| crystal | space group | system | functional | remark | ΔE_sub [eV] |
|---|---|---|---|---|---|
| Mg2Cd3ZnS6 | P3m1 | Cu substituting for Cd (site 1 of 3), 1 in 12 | DFT-HSE06 | doubtful: it includes the strain energy of another functional's geometry | 1.97 |
| Ti2InN | P63/mmc | Pt substituting for Ti, 1 in 16 | DFT-HSE06 | - | 2.22 |
| tetragonal Mg4Ag3Ga | P4/mmm, #123 | Cd replacing Ag (site 2 of 2), substituted fraction x = 1/12 | DFT-HSE06 | - | 0.32 |
| tetragonal Cu2Sn | P4/nmm, #129 | Bi replacing Sn, substituted fraction x = 1/8 | DFT (LDA) | doubtful: it includes the strain energy of another functional's geometry | 0.47 |
| monoclinic SrAlNbO5 | C2/c, #15 | Ta replacing Nb, substituted fraction x = 1/4 | DFT-HSE06 | doubtful: it includes the strain energy of another functional's geometry | -0.67 |
| In4AlP3Sb2 | I-4m2 | Ga substituting for In (next to 4 P), 1 in 12 | DFT-HSE06 | - | -0.09 |
| trigonal Y3IrPd2Al3 | P31m, #157 | Au replacing Pd, substituted fraction x = 1/6 | optB88-vdW | doubtful: it includes the strain energy of another functional's geometry | 0.19 |
| L1₂-ordered Pt3Ag | - | Si replacing Ag, substituted fraction x = 1/8 | MACE-MPA-0 (machine-learned potential) | - | -1.73 |
| chalcopyrite copper gallium telluride | - | Zn replacing Ga, substituted fraction x = 1/8 | SOGGA11 | - | -0.03 |
| fluorite-type PtIn2 | - | Hf replacing In, substituted fraction x = 1/16 | BLYP | doubtful: it includes the strain energy of another functional's geometry | -1.13 |
| cubic VPd3 | Pm-3m, #221 | Bi replacing vanadium, substituted fraction x = 1/8 | DFT-PBEsol | not the ground state | 0.19 |
| rock salt indium arsenide | Fm-3m, #225 | Ir replacing In, substituted fraction x = 1/16 | DFT-HSE06 | doubtful: it includes the strain energy of another functional's geometry | -0.56 |
| triclinic Y2C3N6 | P-1, #2 | Rh replacing Y, substituted fraction x = 1/6 | DFT-PBEsol | - | 7.89 |
| AlB2-type yttrium diboride | - | Pd replacing Y, substituted fraction x = 1/18 | PET-MAD-S 1.6 (machine-learned potential) | - | 2.42 |
| anti-bixbyite magnesium nitride | - | Br replacing N (site 2 of 2), substituted fraction x = 1/16 | mBEEF | - | 4.73 |
| monoclinic PdGeSe3 | C2/m, #12 | Cl replacing Se (site 1 of 3), substituted fraction x = 1/18 | rVV10 | - | -0.13 |
| rhombohedral Au5Sn | R32, #155 | Re replacing Sn, substituted fraction x = 1/4 | DFT-PBEsol | doubtful | 2.97 |
| SnGe6Si | I-4 | As substituting for Ge (site 2 of 3), 1 in 24 | DFT (LDA) | doubtful: it includes the strain energy of another functional's geometry | 0.41 |
| TiCrAs | P-62m | Al substituting for As (next to 6 Cr and 3 Ti), 1 in 9 | MACE-MPA-0 (machine-learned potential) | - | 1.71 |
| BaIr2RhGa4 | R-3m | Pt substituting for Ir, 1 in 8 | DFT-r2SCAN | - | -0.67 |
| Ge5Si7 | Pm | C substituting for Ge (site 1 of 5), 1 in 10 | SG4 | doubtful: it includes the strain energy of another functional's geometry | 1.28 |
| Al4As3Sb | I-42m | P substituting for As (site 1 of 2), 1 in 15 | DFT (LDA) | doubtful: it includes the strain energy of another functional's geometry | -0.12 |
| tetragonal CuTi2Te4 | I4_1/amd, #141 | In replacing Cu, substituted fraction x = 1/4 | r²SCAN+D3(BJ) | doubtful: it includes the strain energy of another functional's geometry | 0.00 |
| cubic NbRhCuIn | F-43m, #216 | vanadium replacing Nb, substituted fraction x = 1/8 | vdW-DF2 | doubtful: it includes the strain energy of another functional's geometry | 0.53 |
| orthorhombic Cs2Li2HfSe4 | C222, #21 | Ba replacing Cs, substituted fraction x = 1/8 | MACE-MPA-0 (machine-learned potential) | - | -0.24 |
| cubic Pt3Bi2Se2 | I2_13, #199 | Te replacing Se, substituted fraction x = 1/8 | TM | doubtful: it includes the strain energy of another functional's geometry | 0.10 |
| cubic TaPtCuZn | F-43m, #216 | Mn replacing Pt, substituted fraction x = 1/8 | PET-OMat-S (machine-learned potential) | - | 1.68 |
| rhombohedral RbK2Ag3Sb2 | R-3m, #166 | Au replacing Ag, substituted fraction x = 1/12 | DFT-PBEsol | - | -0.32 |
| K2S2O5 | P21/m | N substituting for O (site 1 of 3), 1 in 20 | DFT-HSE06 | - | 4.50 |
| YVO4 | I41/amd | Cr substituting for V, 1 in 8 | DFT-r2SCAN | doubtful | 2.79 |
| tetragonal Ta2Pd3 | I4/mmm, #139 | W replacing Ta, substituted fraction x = 1/10 | DFT-PBEsol | - | 0.63 |
| double perovskite MgLa2GeO6 | - | K replacing La, substituted fraction x = 1/6 | rev-vdW-DF2 | doubtful: it includes the strain energy of another functional's geometry | 8.28 |